First-principles data

Formula & Space group & Case & Functional & Remark & Result \\
\hline
amorphous oxide of In and Ga in the atomic ratio 1:2 & - & O atom (bonded to 1 In and 2 Ga; to 2 In and 2 Ga without the defect; 3.63 Å from the defect) at an O vacancy holding one H (charge -1; as H on metal; the missing O was bonded to 1 In and 3 Ga; nearest metals Ga at 1.7 Å, Ga at 1.9 Å, Ga at 2.2 Å, In at 2.5 Å and Ga at 3.4 Å) & r2SCAN & such values missed their lab check; a learned potential made the glass; it may ionize in a larger cell; metals trap two of the electrons, and in HSE06 such forms are almost never as stable as charge +1 & ¹⁷O quadrupole coupling C_Q (eQV_zz/h) 5.36 MHz; EFG asymmetry parameter η 0.75 \\
zinc-blende CdTe & F-43m & In on Cd's site next to interstitial H, charge 0, atom: Te with 1 In at 2.83 Å and 3 Cd at 2.86 to 2.87 Å, 2.8 Å from the defect & PBEsol ΔSCF on r2SCAN geometries & such values missed their lab check, which had only other elements & Te 3d core-level binding energy shift from the defect-free crystal 0.06 eV \\
a-InGaZnO$_{4}$ with OH coverage of 6.9 nm⁻² & - & C atom (in C12H33HfN4; bonded to 3 H and N; one of 4 alike) of reacted Hf(NEtMe)4 (turned into C12H33HfN4 (with H from the slab, on Ga and O)), θ = 0.43 nm⁻² & r2SCAN ΔSCF on r2SCAN+rVV10 geometries & its lab check passed, but had no case like this; one small patch, and a learned potential made the glass; the surface is metastable, as it has a lower form; other products may be lower & C 1s BE (vs. E$_{vac}$ of the adsorbate-free surface, one-point calibration to experiment) 290.07 eV \\
wurtzite AlN & P63mc & C on N's site next to O on N's site, charge -1, spin 1/2, about Cs symmetry, nucleus: Al with 4 N at 1.86 to 1.91 Å, 3.11 Å from the atom with the most spin, mean of 2 alike & HSE06 & this charge is never the stable one; the isotropic part lacks core polarization & smallest-magnitude principal component of A(²⁷Al) 26.0 MHz; intermediate-magnitude principal value of the ²⁷Al hyperfine tensor 26.2 MHz; largest-magnitude principal value of the ²⁷Al hyperfine tensor 30.9 MHz \\
MgZn3Se4 & P-43m & interstitial Ar, an ordered alloy & r2SCAN & the guest may have taken a host atom's site & r$_{min}$(Ar–Zn), charge state q = +2 2.81 Å \\
rutile (titanium(IV) oxide) & - & Tc substitutional on Ti ($\mathrm{Tc_{Ti}}$), charge -1, spin 1, about D2h symmetry, nucleus: Ti with 6 O at 1.92 to 1.98 Å, 3.6 Å from the atom with the most spin, mean of 4 alike & PBEsol on HSE06 geometries & - & local spin population from Voronoi analysis 0.012 electrons \\
Ti on Si's site with added H near the HfO$_{2}$/SiO$_{2}$/Si$_{0.75}$Ge$_{0.25}$(001) interface, with Si$_{0.75}$Ge$_{0.25}$ strained to Si & - & d = 3.2 Å into Si$_{0.75}$Ge$_{0.25}$, measured from interface 1 (SiO$_{2}$ on the upper (001) face of Si$_{0.75}$Ge$_{0.25}$) & r2SCAN & one site in one model; not checked against measurements & E$_{bind}$(H) w.r.t. H_i 6.6 Å into Si$_{0.75}$Ge$_{0.25}$, positive if bound, E$_{F}$ = E$_{midgap}$ of Si$_{0.75}$Ge$_{0.25}$ 1.44 eV; binding energy of H (positive for bound) referenced to the H interstitial 6.6 Å deep in Si$_{0.75}$Ge$_{0.25}$, E$_{F}$ at the conduction-band minimum of Si$_{0.75}$Ge$_{0.25}$ 1.30 eV \\
hydrogen interstitial (H_i) in a-Al-Sn-Zn-O with Al:Sn:Zn = 1:2:4 & - & mean across sites & HSE06 (relaxed in HSE06) + transition-state theory with r2SCAN prefactors & a learned potential made the glass; not checked against measurements; in r2SCAN it would probably ionise first at some sites; leaves out hops that are too fast for the theory, which lowers the mean & log₁₀ Γ (Γ in s⁻¹), minimum-barrier H hop between metal sites, charge -1, T = 100 °C 2.6; log₁₀ Γ (Γ in s⁻¹), minimum-barrier H hop between metal sites, charge -1, T = 250 °C 5.6; log₁₀ Γ (Γ in s⁻¹), minimum-barrier H hop between metal sites, charge -1, T = 400 °C 7.2 \\
gaseous dioxane & - & name: 1,4-dioxane & binary-encounter-Bethe (BEB) theory on G0W0 levels//ωB97X-D3(BJ) & not checked against measurements & electron energy at the peak of the ionisation cross section 82 eV \\
monoclinic Al$_{7}$BN$_{8}$ & #8 & Er substituting for B, ordered alloy & r2SCAN with HSE06 band edges & the carriers may be the host's own; a charge may not be stable; a further charge may be stable & q$_{min}$ (lowest stable charge state) 0.00 e \\
beta-gallium sesquioxide & C2/m & Fe substitutional on Ga adjacent to H at an interstitial site ($\mathrm{Fe_{Ga}}$–$\mathrm{H_{i}}$), global-minimum configuration found for each charge state & r2SCAN & the pair may not be bound; not checked against measurements & relaxation volume for q = +2, E$_{F}$ at the VBM 2.3 Å^3; relaxation volume ΔV$_{rel}$ of the +2 charge state, Fermi energy at the conduction band edge 16.7 Å^3 \\
bare Al(111) & - & O atom (in CO; bonded to C) of the adsorbed product of the step Ni(CO)4 → Ni(CO)3* + CO*, coverage 0.91 per nm² & RPBE ΔSCF on r2SCAN+rVV10 geometries & its lab check passed, but had no case like this; the product may have lower forms & O 1s BE (vs. E$_{F}$, one-point calibration to experiment) 532.45 eV \\
α-cristobalite SiO$_{2}$(101) at a hydroxyl coverage of 4.9 nm⁻² (one OH per silanol Si) & - & reaction O-SiHCl2* + H2O → O-SiCl2(OH)* + H2 (co-reactant's ligand exchange; following O-H* + SiHCl3 → O-SiHCl2* + HCl; the grafted Si is bonded to one O of the surface), simulation box cross-sectional area: 1.63 nm2 & HSE06-D3(BJ)//r2SCAN+rVV10 & - & calculated pre-reaction bandgap of the thin slab with surface states included 7.79 eV; top of the slab's occupied states referenced to vacuum before the step -9.00 eV; lowest unoccupied eigenvalue of the slab prior to the step (E$_{vac}$ = 0) -1.21 eV; calculated gap between the highest occupied and lowest unoccupied levels of the thin slab at the transition state (surface states included) 6.50 eV; calculated final-state band gap E$_{g}$ of the thin slab (with surface states, without any gas-phase product) 7.52 eV; slab HOMO energy vs. vacuum after reaction (any gas-phase product removed) -9.11 eV \\
fluorinated α-Al$_{2}$O$_{3}$(0001), θ(F) = 10.2 nm⁻² & - & ligand transfer F* + SiCl4 → Cl* + SiFCl3, which hands Cl to a top Al atom (originally bonded to 2 O and 2 F; already with 1 Cl in place of as many F), periodic surface cell, 1.37 nm² in area & r2SCAN+rVV10 & this method missed its lab check on barriers; a lower path may exist; other bonds change too; the product has a lower form; the starting surface has a lower form & largest cumulative energy rise from any state to a later one on the reaction and desorption pathway 2.45 eV \\
an O vacancy near the interface of orthorhombic HfO2(100) on amorphous SiO2 & - & 3.0 Å into the orthorhombic HfO2 from interface 1, at a site bonded to 4 Hf & HSE06 & one site in one model; a metastable level; this method missed its lab check & thermodynamic charge-state transition energy (-1/-2) measured from the valence band top of amorphous SiO$_{2}$ 5.86 eV; thermodynamic transition level (-1/-2), energy below the conduction band minimum of amorphous SiO$_{2}$ 1.61 eV \\
(110)-oriented silicon in which every top surface atom carries one F atom & - & etch step (*Si)SiF3 + H2O(g) → *SiH + SiF3(OH)(g) (H2O breaking the last Si-Si back bond; once the site has reacted with 2 F2), simulation box with 1.25 nm² in-plane area & HSE06-D3(BJ)//r2SCAN+rVV10 with a CCSD(T) cluster correction & not checked against measurements; may include the relief of strain in an etched pit & overall reaction energy (isolated reactants to isolated products) -2.35 eV; energy of reaction from infinitely separated reactants to surface-bound products prior to desorption -2.72 eV; desorption energy E$_{des}$ of the volatile product 0.38 eV \\
the aqueous cleavage of the Si-C bond of SiF3-CH2Cl (a cluster model of a low-k film, as made or after a plasma) by HF2⁻ & - & 3 further explicit waters, etchant at 1 mol/L, associative path & LC-ωPBE-D3(BJ)/SMD//B3LYP-D4 & this method missed its lab check & Gibbs energy of activation at 25 °C taken as the largest increase from the reactants or any preceding minimum 93.6 kJ/mol; log10 of the pseudo-first-order Eyring rate constant per bond in s⁻¹ at 25 °C and 1 mol/L etchant -3.6 \\
diamond(111), with one H on each top C atom, after replacing 4.6 H per nm² by Cl & - & reaction H(surface) + HCl(g) → Cl(surface) + H2(g), periodic surface cell, 0.88 nm² in area & RPBE//r2SCAN+rVV10 & r2SCAN+rVV10 missed its lab check on metals & avg. reaction energy, zero to current coverage 1.04 eV; average reaction energy from 1.1 per nm² to this coverage 1.06 eV \\
cubic ordered In$_{0.25}$Al$_{0.75}$As & P-43m & Li substitutional on In ($\mathrm{Li_{In}}$), chemically ordered alloy & r2SCAN with HSE06 band edges & a further charge may be stable & maximum stable charge state 0.00 e; q$_{min}$ (lowest stable charge state) -2 e \\
the aqueous cleavage of the Si-N bond of SiF3-N(CH3)2 (a cluster model of SiCN) by HF with H3O⁺ & - & 3 further explicit waters, etchant at 1 mol/L, its parts already together, associative path & ωB97M-V/SMD//B3LYP-D4 & this method missed its lab check; ωB97M-V's Si-N barriers are far below those from measured etch rates & Gibbs energy of activation at 25 °C taken as the largest increase from the reactants or any preceding minimum 70.8 kJ/mol; log10 of the Eyring rate constant per bond (s⁻¹) at 25 °C and 1 M preassociated etchant 0.4 \\
wurtzite GaN & P63mc & Al on Ga's site next to Be on Ga's site, net spin 1 μB at charge 0 and 0 μB at charge -1 & r2SCAN & one charge would lose its carrier to a band; such energies were too low in their lab check & vertical emission energy for radiative capture of an electron by the defect in charge state 0 1.42 eV; vertical absorption energy for exciting a valence band electron to the defect at charge 0 0.95 eV \\
gaseous Rh(cod) & - & name: (1,5-cyclooctadiene)rhodium & binary-encounter-Bethe (BEB) theory on G0W0 levels//ωB97X-D3(BJ) & not checked against measurements & total electron impact ionisation cross-section at 50 eV 30.4 Å²; total electron impact ionisation cross-section at 70 eV 31.5 Å²; total electron impact ionisation cross-section at 100 eV 30.3 Å²; total electron impact ionisation cross-section at 200 eV 23.8 Å²; total electron impact ionisation cross-section at 500 eV 13.9 Å²; total electron impact ionisation cross-section at 1000 eV 8.40 Å² \\
an As vacancy with added O near the interface of Al2O3 on As-terminated GaAs(001) & - & 0.7 Å into the GaAs from interface 1, the upper As-terminated (001) face of GaAs against Al2O3 & r2SCAN & one site in one model; shallow levels aren't counted & thermodynamically stable charge state for E$_{F}$ at the GaAs valence band maximum 1 e; q(E$_{F}$ = E$_{CBM}$), GaAs -1 e \\
m-hafnium(IV) oxide & - & C substitutional on O adjacent to a Sn substitutional on Hf ($\mathrm{C_{O}}$–$\mathrm{Sn_{Hf}}$), charge +1, spin 1/2, on the O site with 3 Hf at a mean 2.08 Å, about C1 symmetry, nucleus: O with 2 Hf at 1.99 to 2.10 Å and 1 Sn at 2.06 Å, 2.8 Å from the atom with the most spin & r2SCAN on HSE06 geometries & this charge is never the stable one; in a test radical the isotropic part was over 25% off the all-electron value & a$_{iso}$(¹⁷O) -8.04 MHz; A$_{dip}$(¹⁷O) (A∥ = A$_{iso}$ + 2A_dip) -3.70 MHz \\
bare Pt(111) & - & ordered monolayer of the alcohol C10H5F17O (R-OH → RO* + ½ H2, R = 1H,1H,2H,2H-perfluorodecyl), 2.5 molecules per nm², 1 per cell & r2SCAN+rVV10 on rev-vdW-DF2 geometries & not checked against measurements & monolayer formation energy per molecule from the uncoated substrate and the vapor (negative values favorable) -0.43 eV; substrate workfunction (WF) before SAM deposition 5.84 eV \\
amorphous mixed oxide of indium, gallium and zinc in the atomic proportions 5:1:6 & - & O atom (bonded to 1 In and 2 Zn; 3.55 Å from the defect) at an O vacancy (charge 0; the missing O was bonded to 2 In and 2 Zn; nearest metals In at 1.8 Å, In at 1.9 Å, Zn at 2.0 Å, Zn at 2.6 Å and Ga at 3.7 Å) & LAK on r2SCAN geometries & such values missed their lab check; a learned potential made the glass & ¹⁷O quadrupole coupling C_Q (eQV_zz/h) 2.43 MHz \\
polar orthorhombic (Pca21) Hf0.5Zr0.5O2 with Zn on 3.12% of the cation sites and compensating vacancies on 1.56% of the O sites & - & (111) film at -2% biaxial strain, one quasi-random Zr16Hf15ZnO63 cell, lowest unconstrained path found for polarization reversal in 32 formula units & r2SCAN+rVV10 & not checked against measurements & ferroelectric switching barrier 27.2 meV per formula unit \\
otherwise uncovered (110) surface of GaAs & - & reaction SiH3* → SiH2* + H* (decomposition of an adsorbed fragment; the group's H moves to a surface Ga atom that is two bonds from its site, and its Si atom bonds to a surface As atom that is three or more bonds from its site) at two bonded surface atoms (Ga-SiH3 and As-H), slab model with a 1.35 nm² lateral cell & rev-vdW-DF2//r2SCAN+rVV10 & r2SCAN+rVV10 missed its lab check on barriers & activation energy E$_{a}$ 0.97 eV; barrier for the reverse reaction 0.77 eV \\
gaseous GeMe(OH)2 & - & name: dihydroxo(methyl)germanium & binary-encounter-Bethe (BEB) theory on G0W0 levels//ωB97X-D3(BJ) & this method missed its lab check & peak value of the total electron ionisation cross-section Q$_{ion}$ 10.6 Å² \\
amorphous oxide of In and Ga in the atomic ratio 3:1 & - & O atom (neighbours In at 2.12 Å (which has 5 O), In at 2.15 Å (5 O), In at 2.21 Å (5 O), In at 2.58 Å (7 O)), quenched sample no. 5, free of defects, convolved with a 1 eV broadening function, energies calibrated on the observed peak of ZnO & r2SCAN with half a core hole & such values missed their lab check; a learned potential made the glass & leading-edge position of the O K-edge XAS at σ$_{abs}$ = 0.25 Mb 530.86 eV; center of mass of the O K-edge XAS spectrum between 528 and 548 eV 538.13 eV; X-ray absorption peak energy E$_{p}$ (O K edge, 1st of 3 peaks) 532.8 eV; energy position of oxygen K-edge XANES peak 2 of 3 536.6 eV; hν at O K-edge XAS peak 3 of 3 543.7 eV \\
amorphous mixed oxide of indium, gallium and zinc in the atomic proportions 2:3:1 & - & H atom (neighbours Zn at 1.74 Å (which has 4 O), Zn at 1.96 Å (5 O), In at 2.44 Å (5 O); nearest O at 2.65 and 2.75 Å) at interstitial H (charge -1; as H on metal; nearest metals Zn at 1.7 Å, Zn at 2.0 Å, In at 2.4 Å, In at 2.8 Å and Ga at 3.6 Å) & HSE06 on r2SCAN geometries & such values missed their lab check, which had only other elements; a learned potential made the glass; usually not the lowest form at this charge; includes a lasting rearrangement of the glass & ²H quadrupolar coupling constant (C_Q) 0.038 MHz; EFG asymmetry parameter η 0.49 \\
clean m-ZrO$_{2}$(-111) & - & F atom (in F3S; bonded to S) of reacted SF4 (split into F3S (on O and Zr) and F (on Zr)), θ = 0.75 nm⁻² & PBEsol ΔSCF on r2SCAN+rVV10 geometries & its lab check passed, but had no case like this; other products may be lower & F 1s BE (vs. E$_{vac}$ of the adsorbate-free surface, one-point calibration to experiment) 692.58 eV \\